PBEsol on HSE06 geometries predicts that a hafnium–germanium defect pair (Hf_Al–Ge_Al) in corundum (alumina) (charge -1, spin 1/2, about C3 symmetry, nucleus: Al with 6 O at 1.85 to 1.98 Å, 4.73 Å from the atom with the most spin, mean of 3 alike) (remark: the isotropic part lacks core polarization) has a ²⁷Al isotropic hyperfine coupling constant of 7.64 MHz and a ²⁷Al anisotropic hyperfine constant b (A∥ = a + 2b) of 0.36 MHz.

HSE06 hybrid DFT gives an O vacancy near the interface of HfO2 on GaAs(110) (0.8 Å into the amorphous HfO2 from interface 1, the upper (110) face of GaAs against HfO2, at a site bonded to 1 Ga + 2 Hf) (remark: one site in one model; a lower structure may be missing; this method missed its lab check) a U_eff = E(q+1) + E(q−1) − 2E(q) at q = +1 of -0.11 eV.

r²SCAN-D4/SMD//B3LYP-D4 gives the aqueous cleavage of the Si-N bond of SiF3-N(CH3)2 (a cluster model of SiCN) by water (helped by H3PO4) (3 further explicit waters, etchant at 1 mol/L, associative path) (remark: this method missed its lab check) a Gibbs free energy of the third intermediate (adduct) relative to the separated reactants at 25 °C of -58.6 kJ mol⁻¹ and a Gibbs energy ΔG of the post-reactive complex relative to the reactants at infinite separation (25 °C) of -102.2 kJ mol⁻¹.

rev-vdW-DF2 gives the band of the C-C stretch of CH3 bonded to C (mixed with the wag of SiH2 bonded to N and O; the lower in wavenumber of 2 such; 2 modes per cell) at the reacting site before the step O-H* + O-SiH2(NEt2)* → (O)2SiH2* + HNEt2 (earlier: SiH2(NEt2)2 binds at O-H and loses NEt2 as HNEt2) on amorphous InGaZnO4 with 6.9 OH/nm² (1.2 nm² per periodic cell) (remark: not checked against measurements; one small patch, and a learned potential made the glass) an infrared band strength per cell for out-of-plane polarisation of 19 km/mol.

HSE06 hybrid DFT gives near-interfacial V_O (H added) in Si4O5N2/Si(001) (at a depth of 0.6 Å in amorphous Si4O5N2 from interface 1) (remark: one site in one model; this method missed its lab check) an isotropic Si-29 hyperfine coupling constant of the atom with the largest spin density, charge state 0 of -445.2 MHz.

r²SCAN molecular dynamics predicts that one impact of a neutral 25 eV F atom on free monolayer of h-BN (incident along the normal, on a line that passes 0.71 Å from B at the top and 0.73 Å from N at the top, slab at 0 K, at the moment of the greatest force on the projectile) (remark: one trajectory, not a mean) has a force on the incident particle of 39.1 eV/Å, a projectile distance to the closest boron atom of 1.07 Å, a projectile position along the inward surface normal, with the highest host atom as zero of -0.75 Å and a projectile kinetic energy of 9.06 eV.

PBE0-D3(BJ)/SMD//B3LYP-D4 predicts that aqueous Si–N bond cleavage in Si(NHSiH3)2(NH2)-NHSiH3 (Si3N4 cluster model) by H2O with the assistance of H3PO4 (3 additional explicit water molecules, 1 M etchant, associative mechanism) (remark: this method missed its lab check; another of the molecules may react from a side branch more easily; ωB97M-V's Si-N barriers are far below those from measured etch rates) has an effective activation Gibbs energy at 25 °C (maximum rise above the lowest preceding minimum, reactants included) of 40.2 kJ mol⁻¹ and a log10 of the per-bond transition state theory rate in s⁻¹ at 25 °C in 1 M etchant of 5.8.

LDA on r²SCAN+rVV10 geometries gives a free-standing (010) film of 6 cation layers cut from polar orthorhombic (Pca21) Hf0.5Zr0.5O2 (polar axis c, Hf and Zr in alternate planes, 2×1 cell, bare, doped with 1 Sr for Hf and 1 O vacancy per 53 Å² cell, dopants in the outermost cation layer) (remark: not checked against measurements) a solution energy with chemical potentials set by B1 SrO and m-HfO2 of -1.194 eV per Sr and a ΔE_vac(doped) − ΔE_vac(undoped) with ΔE_vac taken as dopant-side face minus far face of -1.41 eV.

transition-state theory on HSE06-D3(BJ)//r²SCAN+rVV10 predicts that the reaction Cr(CO)6 → Cr(CO)5* + CO (neutral ligand's displacement) on hydroxylated m-HfO2(-111) with 2.3 terminal and 2.3 bridging OH groups per nm² (in-plane supercell area 1.31 nm²) (remark: not checked against measurements; the barrier may be largely the molecule's release from another site) has a log10 of the number of barrier crossings per second per free site from the gas at 1 Torr, 100 °C of -7.8, a log10 of the number of barrier crossings per second per free site from the gas at 1 Torr, 200 °C of -5.8, a log10 of the number of barrier crossings per second per free site from the gas at 1 Torr, 300 °C of -4.5 and a log10 of the number of barrier crossings per second per free site from the gas at 1 Torr, 400 °C of -3.6.

RPBE + defect scattering theory predicts that the rearranged defect that replaces one Al with O in Al3Ni (Pnma) (remark: not checked against measurements) has a direction-averaged residual resistivity per atomic percent in the dilute limit of 47.3 μΩ cm per at.%.

r2SCAN meta-GGA predicts that NbN (niobium nitride) (Fm-3m) (under uniaxial tension along [210], all other stress components relaxed) (remark: in r2SCAN the structure is unstable, or nearly so, even before it's strained) has a transverse strain ε_⊥ orthogonal to [001] and the load under an applied tensile strain of 6.9% of -3.8 % and a transverse strain ε_⊥ orthogonal to [001] and the load under an applied tensile strain of 7.5% of -4.6 %.

DFT (PBEsol) predicts that the band of the C-H stretch of CH3 bonded to N (mixed with the antisymmetric C-H stretch of CH3 bonded to N; the higher in wavenumber of 2 such; 2 modes per cell) at the reacting site after the step SiMe3(NMe2) → SiMe3* + NMe2* on clean Al(111) (1.1 nm² per periodic cell) (remark: the product may have lower forms) has an average interatomic distance in the bonds that stretch of 1.112 Å.

r²SCAN with a full core hole predicts that an O atom (neighbours Ga at 2.01 Å (which has 4 O), In at 2.17 Å (5 O), In at 2.19 Å (6 O), In at 2.22 Å (5 O); 1.63 Å from the defect) at an O vacancy (charge +2; the missing O was bonded to 4 In; nearest metals In at 2.1 Å, In at 2.2 Å, In at 2.2 Å, In at 2.2 Å and Ga at 3.4 Å) in amorphous In-Ga-O with In:Ga = 1:1 (1 eV smearing, energy calibration from the experimental ZnO peak position) (remark: such values missed their lab check; a learned potential made the glass) has a X-ray absorption onset E_onset at the O K edge (0.25 Mb criterion) of 532.08 eV, an O K-edge XAS centroid (528–548 eV) of 538.24 eV, an O K-edge XAS peak position (1st of 4 peaks) of 533.7 eV, an O K-edge XAS peak position (peak 2 of 4) of 536.8 eV, an energy position of peak 3 of 4 in the O K-edge absorption spectrum of 541.2 eV and a 4th peak energy in O K-XANES (of 4 peaks) of 546.7 eV.

DFT (PBEsol) gives one Co adatom on the Au(111) surface biaxially compressed by 3% (remark: the same calculation in r2SCAN+rVV10 missed its lab check on metal adatoms) an adatom binding energy relative to the free atom (negative = bound) of -3.203 eV.

RPBE//rev-vdW-DF2 predicts that CH on Si-terminated tetragonal WSi2(112) in the presence of preadsorbed chlorine (4.8 × 10¹⁴ atoms/cm²) (slab cell with a surface area of 1.24 nm²) (remark: the same calculation in rev-vdW-DF2 missed its lab check on clean surfaces) has an E_f (vs. CH4(g), H2(g)) of 1.35 eV.

RPBE ΔSCF on r²SCAN+rVV10 geometries predicts that a C atom (in C5O5W; bonded to O and W; C-O 1.13 Å, C-W 2.04 Å) of the adsorbed product of the step W(CO)6 → W(CO)5* + CO* on clean Pt(111) (coverage = 0.94/nm2) (remark: its lab check passed, but had no case like this; the program warned about the relaxation's electronic state; the product may have lower forms; a charge-transfer final state, so the main line may lie higher) has a C 1s BE (vs. E_F, one-point calibration to experiment) of 285.77 eV.